HgB2C8N8 in P-3m1 (lattice parameters set to ZnB2C8N8 values) was studied in PET-MAD-S 1.6+D3(BJ) (machine-learned potential), where its elastic constant C44 equals 10.17 GPa and its Poisson's ratio (Hill average) equals 0.387.
Co13Ti3 in P-6m2 was studied in EAM (force field), where its elastic constant C44 equals 46.71 GPa, its Poisson's ratio (Hill average) equals 0.351, its longitudinal speed of sound in a polycrystal equals 5.481 km/s, its transverse speed of sound in a polycrystal equals 2.625 km/s and its elastic Debye temperature equals 381.3 K.
LuCr2AlO6 in R3 was studied in MACE-MPA-0+D3(BJ) (machine-learned potential), where its elastic constant C44 equals 101.2 GPa, its Poisson's ratio (Hill average) equals 0.315, its longitudinal speed of sound in a polycrystal equals 7.196 km/s, its transverse speed of sound in a polycrystal equals 3.740 km/s and its elastic Debye temperature equals 569.5 K.
Within SevenNet-0 (machine-learned potential), PdNi11V2Ca2 in I4/mmm is found to have an elastic constant C44 of 48.37 GPa, a Poisson's ratio (Hill average) of 0.375, a longitudinal speed of sound in a polycrystal of 4.901 km/s, a transverse speed of sound in a polycrystal of 2.194 km/s and an elastic Debye temperature of 313.9 K.
Within PET-OMat-S (machine-learned potential), Na2CdSnCl6 in R3 is found to have an elastic constant C44 of 10.89 GPa, a Poisson's ratio (Hill average) of 0.345, a longitudinal speed of sound in a polycrystal of 3.582 km/s, a transverse speed of sound in a polycrystal of 1.744 km/s and an elastic Debye temperature of 193.8 K.
InZn2SrGe in I4mm was studied in PET-OMAD-S (machine-learned potential), where its elastic constant C44 equals 20.98 GPa, its Poisson's ratio (Hill average) equals 0.301, its longitudinal speed of sound in a polycrystal equals 3.704 km/s, its transverse speed of sound in a polycrystal equals 1.978 km/s and its elastic Debye temperature equals 236.7 K.
LiAg2InCl6 in R3 was studied in PET-MAD-S 1.6 (machine-learned potential), where its elastic constant C44 equals 9.13 GPa, its Poisson's ratio (Hill average) equals 0.349, its longitudinal speed of sound in a polycrystal equals 3.319 km/s, its transverse speed of sound in a polycrystal equals 1.598 km/s and its elastic Debye temperature equals 188.7 K.
Pd2Nb3Ti3 in R32 was studied in PET-OMat-S (machine-learned potential), where its elastic constant C44 equals 79.46 GPa, its Poisson's ratio (Hill average) equals 0.311, its longitudinal speed of sound in a polycrystal equals 5.533 km/s, its transverse speed of sound in a polycrystal equals 2.896 km/s and its elastic Debye temperature equals 376.3 K.
Within SevenNet-0 (machine-learned potential), CoFeTa10 in I4/mmm is found to have an elastic constant C44 of 22.01 GPa, a Poisson's ratio (Hill average) of 0.452, a longitudinal speed of sound in a polycrystal of 3.857 km/s, a transverse speed of sound in a polycrystal of 1.143 km/s and an elastic Debye temperature of 150.7 K.
MnCd3Te4 in R3m was studied in SevenNet-l3i5 (machine-learned potential), where its elastic constant C44 equals 10.55 GPa, its Poisson's ratio (Hill average) equals 0.356, its longitudinal speed of sound in a polycrystal equals 3.146 km/s, its transverse speed of sound in a polycrystal equals 1.488 km/s and its elastic Debye temperature equals 152.0 K.
Ag2Ti3 in I4/mmm was studied in PET-OMat-S (machine-learned potential), where its elastic constant C44 equals 72.38 GPa, its Poisson's ratio (Hill average) equals 0.362, its longitudinal speed of sound in a polycrystal equals 4.574 km/s, its transverse speed of sound in a polycrystal equals 2.129 km/s and its elastic Debye temperature equals 276.4 K.
CuAl3As2S2 in P-4m2 was studied in PET-OMat-S (machine-learned potential), where its elastic constant C44 equals 48.50 GPa, its Poisson's ratio (Hill average) equals 0.278, its longitudinal speed of sound in a polycrystal equals 5.874 km/s, its transverse speed of sound in a polycrystal equals 3.259 km/s and its elastic Debye temperature equals 391.7 K.
Co6RhAg3 in P3m1 was studied in MACE-MPA-0 (machine-learned potential), where its elastic constant C44 equals 40.56 GPa, its Poisson's ratio (Hill average) equals 0.328, its longitudinal speed of sound in a polycrystal equals 4.916 km/s, its transverse speed of sound in a polycrystal equals 2.488 km/s and its elastic Debye temperature equals 348.0 K.
alpha-YSF in P4/nmm was studied in PET-OMAD-S+D3(BJ) (machine-learned potential), where its elastic constant C44 equals 64.10 GPa, its Poisson's ratio (Hill average) equals 0.265, its longitudinal speed of sound in a polycrystal equals 6.380 km/s, its transverse speed of sound in a polycrystal equals 3.609 km/s and its elastic Debye temperature equals 481.0 K.
Within SevenNet-l3i5 (machine-learned potential), Sr4HgPb2 in R-3m is found to have an elastic constant C44 of 10.55 GPa, a Poisson's ratio (Hill average) of 0.315, a longitudinal speed of sound in a polycrystal of 2.618 km/s, a transverse speed of sound in a polycrystal of 1.360 km/s and an elastic Debye temperature of 133.9 K.
NbMo4 in I4/m was studied in PET-OMat-S (machine-learned potential), where its elastic constant C44 equals 79.03 GPa, its Poisson's ratio (Hill average) equals 0.319, its longitudinal speed of sound in a polycrystal equals 6.097 km/s, its transverse speed of sound in a polycrystal equals 3.145 km/s and its elastic Debye temperature equals 413.9 K. Experimentally, Nb0.2Mo0.8 (alloy, bcc, Im-3m) has a Debye temperature of 461 K (calorimetric).